Simulation summary

AlNi2Ti5Zr2 in P4/mbm was studied in r²SCAN, where its mean Bader basin volume (Zr) equals 19.0 Å³, its mean Bader basin volume (Ti) equals 13.4 Å³, its mean Bader basin volume (Ni) equals 20.7 Å³ and its mean Bader basin volume (Al) equals 24.8 Å³. Sn3Zr10Sb3 in P-62m was studied in r²SCAN, where its mean Bader basin volume (Zr) equals 18.3 Å³, its mean Bader basin volume (Sn) equals 29.5 Å³ and its mean Bader basin volume (Sb) equals 30.3 Å³. RbLaMgTe3 in Cmcm was studied in r2SCAN+rVV10, where its mean Bader basin volume (Rb) equals 30.4 Å³, its mean Bader basin volume (La) equals 23.5 Å³, its mean Bader basin volume (Mg) equals 7.3 Å³ and its mean Bader basin volume (Te) equals 55.2 Å³. Rb3LaSm2S6 in C2/m was studied in r2SCAN+rVV10, where its mean Bader basin volume (Rb) equals 27.9 Å³, its mean Bader basin volume (La) equals 21.3 Å³, its mean Bader basin volume (Sm) equals 18.1 Å³ and its mean Bader basin volume (S) equals 34.3 Å³. Rb2MgBrCl3 in Immm was studied in r2SCAN+rVV10, where its mean Bader basin volume (Rb) equals 28.7 Å³, its mean Bader basin volume (Mg) equals 5.5 Å³, its mean Bader basin volume (Br) equals 34.1 Å³ and its mean Bader basin volume (Cl) equals 35.2 Å³. Al2Ca5Si2N8 in Pbcn was studied in r²SCAN, where its mean Bader basin volume (Ca) equals 12.3 Å³, its mean Bader basin volume (Al) equals 3.9 Å³, its mean Bader basin volume (Si) equals 3.4 Å³ and its mean Bader basin volume (N) equals 17.9 Å³. Within r²SCAN, La2GeO2S3 in Pnma is found to have a mean Bader basin volume (La) of 19.3 Å³, a mean Bader basin volume (Ge) of 12.5 Å³, a mean Bader basin volume (O) of 13.1 Å³ and a mean Bader basin volume (S) of 27.0 Å³. CoIrGe4 in P4/mmm was studied in r²SCAN, where its mean Bader basin volume (Co) equals 12.6 Å³, its mean Bader basin volume (Ir) equals 20.9 Å³ and its mean Bader basin volume (Ge) equals 15.5 Å³. GaPd3Mn2 in Cmmm was studied in r²SCAN, where its mean Bader basin volume (Mn) equals 11.5 Å³, its mean Bader basin volume (Pd) equals 17.7 Å³ and its mean Bader basin volume (Ga) equals 12.2 Å³. Within r²SCAN, NiCo2FeN in P4/mmm is found to have a mean Bader basin volume (Fe) of 10.0 Å³, a mean Bader basin volume (Co) of 10.4 Å³, a mean Bader basin volume (Ni) of 12.9 Å³ and a mean Bader basin volume (N) of 7.8 Å³. Sn6V6Zr in P6/mmm was studied in r²SCAN, where its mean Bader basin volume (Zr) equals 16.5 Å³, its mean Bader basin volume (V) equals 12.8 Å³ and its mean Bader basin volume (Sn) equals 24.1 Å³. Within r2SCAN+U, FeCoSb4O12 in Cmmm is found to have a mean Bader basin volume (Co) of 8.9 Å³, a mean Bader basin volume (Fe) of 9.1 Å³, a mean Bader basin volume (Sb) of 9.0 Å³ and a mean Bader basin volume (O) of 12.6 Å³. ordered Ba0.8Sr0.2Mg in P4/mmm was studied in r²SCAN, where its mean Bader basin volume (Ba) equals 36.6 Å³, its mean Bader basin volume (Sr) equals 26.1 Å³ and its mean Bader basin volume (Mg) equals 47.4 Å³. SrAg2ThBr8 in P-1 was studied in r2SCAN+rVV10, where its mean Bader basin volume (Ag) equals 23.4 Å³, its mean Bader basin volume (Sr) equals 19.9 Å³, its mean Bader basin volume (Th) equals 21.2 Å³ and its mean Bader basin volume (Br) equals 37.8 Å³. Within r²SCAN, WV6Ge in Pm-3 is found to have a mean Bader basin volume (V) of 11.5 Å³, a mean Bader basin volume (W) of 21.7 Å³ and a mean Bader basin volume (Ge) of 18.8 Å³. Within r2SCAN+rVV10, Ba3GeSe4 in Pmn21 is found to have a mean Bader basin volume (Ba) of 28.4 Å³, a mean Bader basin volume (Ge) of 25.9 Å³ and a mean Bader basin volume (Se) of 40.6 Å³. Within r2SCAN+U+rVV10, MnAgKI4 in I-4 is found to have a mean Bader basin volume (K) of 22.6 Å³, a mean Bader basin volume (Ag) of 23.4 Å³, a mean Bader basin volume (Mn) of 18.1 Å³ and a mean Bader basin volume (I) of 50.2 Å³. C8H16Br2CuN8O2 in P21/c was studied in r2SCAN+rVV10, where its mean Bader basin volume (Cu) equals 11.2 Å³, its mean Bader basin volume (C) equals 8.1 Å³, its mean Bader basin volume (O) equals 14.9 Å³, its mean Bader basin volume (N) equals 11.1 Å³, its mean Bader basin volume (H) equals 6.5 Å³ and its mean Bader basin volume (Br) equals 37.6 Å³. Sc4AsTe3 in Cmmm was studied in r²SCAN, where its mean Bader basin volume (Sc) equals 12.2 Å³, its mean Bader basin volume (As) equals 32.1 Å³ and its mean Bader basin volume (Te) equals 37.8 Å³. Within r²SCAN, CoFeHf2 in P4/mmm is found to have a mean Bader basin volume (Hf) of 14.0 Å³, a mean Bader basin volume (Fe) of 17.2 Å³ and a mean Bader basin volume (Co) of 17.6 Å³. Within r²SCAN, Hg2SrF8 in I422 is found to have a mean Bader basin volume (Sr) of 16.6 Å³, a mean Bader basin volume (Hg) of 16.5 Å³ and a mean Bader basin volume (F) of 15.7 Å³. CaZn2F6 in C2/m was studied in r²SCAN, where its mean Bader basin volume (Ca) equals 12.2 Å³, its mean Bader basin volume (Zn) equals 8.8 Å³ and its mean Bader basin volume (F) equals 15.3 Å³. Pd7Mg3P4 in C2/m was studied in r²SCAN, where its mean Bader basin volume (Mg) equals 6.0 Å³, its mean Bader basin volume (Pd) equals 18.5 Å³ and its mean Bader basin volume (P) equals 17.8 Å³. Al3Y6O in Cmc21 was studied in r²SCAN, where its mean Bader basin volume (Y) equals 21.5 Å³, its mean Bader basin volume (Al) equals 37.7 Å³ and its mean Bader basin volume (O) equals 14.3 Å³. LaAg2PuO2Te2 in P4mm was studied in r²SCAN, where its mean Bader basin volume (Ag) equals 19.9 Å³, its mean Bader basin volume (La) equals 20.1 Å³, its mean Bader basin volume (Pu) equals 20.2 Å³, its mean Bader basin volume (O) equals 13.2 Å³ and its mean Bader basin volume (Te) equals 34.2 Å³. Within r²SCAN, La2BaO4 in Fd-3m is found to have a mean Bader basin volume (Ba) of 30.3 Å³, a mean Bader basin volume (La) of 19.6 Å³ and a mean Bader basin volume (O) of 18.7 Å³. Within r²SCAN, Al6GaZn5 in C2/m is found to have a mean Bader basin volume (Zn) of 16.5 Å³, a mean Bader basin volume (Ga) of 18.9 Å³ and a mean Bader basin volume (Al) of 14.0 Å³. Ta7Cu3O19 in P63/m was studied in r²SCAN, where its mean Bader basin volume (Cu) equals 14.7 Å³, its mean Bader basin volume (Ta) equals 8.9 Å³ and its mean Bader basin volume (O) equals 12.3 Å³. Within r²SCAN, Y6CuS5 in C2/m is found to have a mean Bader basin volume (Y) of 15.5 Å³, a mean Bader basin volume (Cu) of 29.4 Å³ and a mean Bader basin volume (S) of 27.2 Å³. C2H5K2NO5S2 in P21/c was studied in r2SCAN+rVV10, where its mean Bader basin volume (K) equals 19.8 Å³, its mean Bader basin volume (C) equals 6.4 Å³, its mean Bader basin volume (O) equals 16.9 Å³, its mean Bader basin volume (N) equals 12.3 Å³, its mean Bader basin volume (H) equals 3.8 Å³ and its mean Bader basin volume (S) equals 19.3 Å³. Within r2SCAN+rVV10, C9H4Cl6O4 in P21 is found to have a mean Bader basin volume (C) of 6.4 Å³, a mean Bader basin volume (H) of 3.3 Å³, a mean Bader basin volume (O) of 16.6 Å³ and a mean Bader basin volume (Cl) of 29.4 Å³. Within r²SCAN, nickel monoboride (NiB) in Pnma is found to have a mean Bader basin volume (Ni) of 9.0 Å³ and a mean Bader basin volume (B) of 6.9 Å³.